[r2SCAN+rVV10] monoclinic ScTiTe4 (scandium titanium telluride) [#10]: mean atomic volume = 28.7 Å³/atom
[r2SCAN] tetragonal Sc-Ag-Zn compound Sc3AgZn2(100) [#123], AgZn2-terminated, with 3 Sc beneath: work function = 4.17 eV
[r2SCAN+rVV10] tetragonal HgCdSe2 (mercury cadmium selenide) [#122], (101)-oriented surface, terminated by half a plane of Hg, with Se and Hg beneath and, on the other side, terminated by half a plane of Hg, with Se and Cd beneath: average surface energy of the two slab faces = 0.47 J/m², height of occupied surface states above the valence-band maximum (VBM) = 0.32 eV, average of the principal surface stresses (mean of both faces, tension positive) = 0.2 N/m
[r2SCAN] alpha-PbO2-type SnO2 [Pbcn], (110) surface, ending in O over Sn, from the bulk band edges: ionization potential = 7.98 eV [experiment: SnO2 (P42/mnm): ionisation energy = 7.9 eV (valence band maximum relative to vacuum)]
[r2SCAN] hexagonal Mo2Ga2C (molybdenum gallium carbide) [#194], Ga and Mo on each other's sites, charge: 0 (remark: ends as another defect, in which an exchanged atom lies far from the site that it was given): E_f (close antisite pair) = 3.79 eV
[HSE06] cubic strontium manganite (SrMnO3) [#221], (110)-oriented surface, terminated by half a plane of O, with SrMnO beneath, from the bulk band edges: electron affinity = 5.37 eV
[r2SCAN] cubic Ca-Pb compound CaPb3(110) [#221], terminated by 2 Pb, with CaPb beneath: work function = 3.84 eV
[r2SCAN+rVV10] Hf3Te2 [I4/mmm], (001) surface, ending in Te over Hf: work function = 4.09 eV
[r2SCAN+rVV10] trigonal SrMg2As2 (strontium magnesium arsenide) [#164], (0001)-oriented surface, Mg-terminated, with As beneath, from the bulk band edges: electron affinity = 2.30 eV
[RPA+ on r2SCAN's orbitals] wurtzite zinc oxide, La interstitial migration, charge state +3 (remark: In r2SCAN a form with the displaced host atom further from the guest, or the host further rearranged, lies up to 0.5 eV below the lowest compact form; this method missed its lab check): E_m (3D) = 1.34 eV
[r2SCAN+rVV10] hexagonal Tb5Sb3 (terbium antimonide) [#193], (10-11)-oriented surface, Sb-terminated, with Tb beneath: work function = 3.33 eV
[r2SCAN with HSE06 band edges] tetragonal Cu2BeSiS4 [#121], Si_Be defect (remark: further charges may be stable): zero-phonon line for electron capture in charge state +1 = 1.42 eV, Franck–Condon shift for electron capture at charge +1 = 0.61 eV, emission maximum assuming radiative electron capture by a center of charge +1 = 0.80 eV, FWHM at 300 K of the luminescence from electron capture by a centre of charge +1 = 0.45 eV
[r2SCAN with HSE06 band edges] A-type lanthanum oxide, Cr_La defect: zero-phonon transition energy for hole capture by the q = 0 defect = 3.12 eV, Franck-Condon shift d_FC for capture of a hole by a center of charge 0 = 1.37 eV, average phonon energy for hole capture in charge state 0 = 64 meV, lower-bound estimate of the Huang–Rhys parameter S for hole trapping in charge state 0 = 21.5, classical NMP hole-capture barrier (initial charge state 0) = 0.56 eV, luminescence peak if a centre of charge 0 captures a hole radiatively = 1.76 eV
[HSE06] trigonal GaGeO3(0001) [#162], Ge-terminated, with 3 O beneath, from the bulk band edges: electron affinity = 3.02 eV
[r2SCAN] monoclinic zirconia, Ge_Zr-F_i complex (remark: Ge_Zr–F_i can rearrange into a lower defect; the host may rearrange around F_i(0); F_i can rearrange into a lower defect): binding energy E_b for Ge_Zr^{0} + F_i^{0} → (Ge_Zr–F_i)^{0} (positive means attraction) = 0.54 eV
[r2SCAN with HSE06 band edges] monoclinic calcium peroxide (CaO2) [#15], H_i defect: (+/0) level relative to the valence band maximum = 1.15 eV, donor ionization energy (+/0) = 4.15 eV, acceptor ionization energy (0/-) = 1.64 eV, (0/-) level's depth below the conduction band minimum = 3.67 eV
[r2SCAN with HSE06 band edges] HfTi3O8 [P-1], interstitial H: zero-phonon transition energy for hole capture by the q = 0 defect = 3.55 eV, Franck-Condon shift d_FC for capture of a hole by a center of charge 0 = 0.55 eV, average phonon energy for hole capture in charge state 0 = 80 meV, lower-bound estimate of the Huang–Rhys parameter S for hole trapping in charge state 0 = 6.9, classical NMP hole-capture barrier (initial charge state 0) = 4.06 eV, luminescence peak if a centre of charge 0 captures a hole radiatively = 3.00 eV
[r2SCAN] Ca(Au1−xZnx)2 (x = 0.75) [#74], random alloy: formation energy = -0.47 eV/atom
[HSE06] trigonal selenium(01-11) [#152], terminated by half a plane of Se, with Se and Se beneath, from the bulk band edges: electron affinity = 3.84 eV [experiment: Se (P3121): electron affinity = 3.7 eV]
[r2SCAN+rVV10] monoclinic AuTe2F [#8]: D(E_F) with spin-orbit interaction = 0.04 per eV per atom
[HSE06] orthorhombic MgGeN2 [Pna21], interstitial H: (+/-) level relative to the valence band maximum = 3.31 eV, (+/-) level's depth below the conduction band minimum = 0.83 eV
[r2SCAN+rVV10 with HSE06 band edges] alpha-molybdenum ditelluride, V_Te defect, optimal growth conditions for forming the defect: formation energy ΔE_f with the Fermi level at the center of the bandgap = 2.40 eV
[r2SCAN] rhombohedral ScRhF6 (scandium rhodium fluoride) [#148], self-trapped electron: polaron stabilization energy = 1.33 eV, energy level below the conduction band minimum = 2.65 eV, lattice deformation energy = 1.32 eV, hopping activation energy E_a = 0.60 eV
[r2SCAN] monoclinic barium orthogermanate (Ba2GeO4) [#14], (010)-oriented surface, terminated by half a plane of Ba2O2, with Ba, 2 O, GeO, GeO, 2 O, Ba and Ba2O2 beneath: surface energy γ = 0.73 J/m²
[r2SCAN] triclinic Na6Be8O11 (sodium beryllium oxide) [#2], (100)-oriented surface, terminated by 2 Be, with Be beneath, from the bulk band edges: electron affinity = 0.90 eV
[r2SCAN] orthorhombic Fe-Co compound Fe7Co(011) [#71], Fe-terminated, with Fe, Fe, Fe, Fe, Fe and Co beneath: work function = 4.36 eV
[r2SCAN] hexagonal LaRu3Si2 (lanthanum ruthenium silicide) [#191], (11-21)-oriented surface, LaRu2Si2-terminated, with Ru beneath: work function = 3.90 eV
[DD-RSH-CAM] rhombohedral K2LiAlH6 (potassium lithium aluminum hydride) [#166], V_H defect, 18h site at (0.14, 0.86, 0.46): (+/0) level relative to the valence band maximum = 3.44 eV, donor ionization energy (+/0) = 1.72 eV, acceptor ionization energy (0/-) = 4.52 eV, (0/-) level's depth below the conduction band minimum = 0.64 eV
[r2SCAN] Heusler Cu2MnIn(111), terminated by half a plane of In, with Cu beneath: surface energy γ = 1.46 J/m²
[r2SCAN] LuxBi1−xVO4 (x = 0.875) [#141], random alloy: mean atomic volume = 12.9 Å³/atom
[r2SCAN with HSE06 band edges] Ga7AlO12 [P-1], Mg on Ga's site, site 2i at 0.28 0.04 0.04 (remark: further charges may be stable): acceptor ionization energy (0/-) = 1.30 eV, (0/-) level's depth below the conduction band minimum = 3.08 eV
[r2SCAN+rVV10] cubic Cd3ZnTe4 (cadmium zinc telluride) [#215], (100)-oriented surface, terminated by half a plane of Cd, with 2 Te beneath: surface energy γ = 0.48 J/m²